Computed values

Q: What does r2SCAN meta-GGA give for the (100) surface of PdSeS [Pca21] (11.4 Å film) (remark: doubtful: it includes the strain energy of another functional's geometry)?
A: The surface formation energy is 0.81 J m-2.

Task: estimate the DFT (PBEsol) result for the (001) facet of RuPd2NiGe2 [P-4m2, tetragonal] (slab thickness = 12.8 Å).
Answer: surface formation energy 1.40 J m-2

Task: estimate the RPBE result for the (101) facet of Zr2Si [I4/mcm, tetragonal] (slab thickness = 8.2 Å) (remark: doubtful: it includes the strain energy of another functional's geometry).
Answer: surface formation energy 1.83 J m-2

Task: estimate the r2SCAN meta-GGA result for the (100) facet of YTaO4 [P21, monoclinic] (slab thickness = 5.1 Å).
Answer: surface formation energy 1.22 J m-2

Q: What does PBE+U give for the (101) surface of ZnGa2S4 [I-42m] (9.3 Å film) (remark: doubtful: it includes the strain energy of another functional's geometry)?
A: The surface formation energy is 0.51 J m-2.

Q: What does r2SCAN+rVV10 give for the (100) facet of CoNi2Si6 [Immm, orthorhombic] (slab thickness = 3.8 Å)?
A: The surface formation energy is 1.80 J m-2.

Task: estimate the WC result for the (001) facet of PtPdTe4 [P21/c, monoclinic] (slab thickness = 13.3 Å) (remark: doubtful: it includes the strain energy of another functional's geometry).
Answer: surface formation energy 0.51 J m-2

Task: estimate the rigid-ion Morse (force field) result for the (001) facet of alpha-PbO2-type GeO2 (slab thickness = 7.3 Å).
Answer: surface formation energy 2.03 J m-2

Q: What does DFT (PBEsol) give for the (10-10) facet of ReRu [R-3m, rhombohedral] (slab thickness = 3.9 Å)?
A: The surface formation energy is 3.43 J m-2.

Task: estimate the MACE-MPA-0 (machine-learned potential) result for the (010) facet of BiSeCl [Pnma, orthorhombic] (slab thickness = 4.2 Å).
Answer: surface formation energy 0.23 J m-2

Task: estimate the DFT (PBE) result for the (101) facet of fct CoPt (slab thickness = 10.9 Å).
Answer: surface formation energy 1.69 J m-2

Task: estimate the PET-OMat-S (machine-learned potential) result for the (100) facet of Ta5MoC6 [C2/m, monoclinic] (slab thickness = 14.1 Å).
Answer: surface formation energy 2.73 J m-2

Task: estimate the DFT (PBEsol) result for the (001) surface of ZrOSe [P213] (8.7 Å film).
Answer: surface formation energy 1.22 J m-2

Q: What does DFT (PBEsol) give for the (11-20) facet of La2IrAgSb2 [R3m, rhombohedral] (slab thickness = 4.7 Å) (remark: doubtful: it includes the strain energy of another functional's geometry)?
A: The surface formation energy is 0.85 J m-2.

Q: What does DFT (PBE) give for the (001) facet of LaMnSi2 [Cmcm, orthorhombic] (slab thickness = 8.1 Å)?
A: The surface formation energy is 1.35 J m-2.

Q: What does PET-OMat-S (machine-learned potential) give for the (11-20) facet of PdNiIn3 [P3m1, trigonal] (slab thickness = 6.7 Å)?
A: The surface formation energy is 0.77 J m-2.